Calculated properties

SnMg7 (100) (space group I4/mmm, #139), 8.9 Å film by DFT-r2SCAN -> surface energy 0.74 J/m²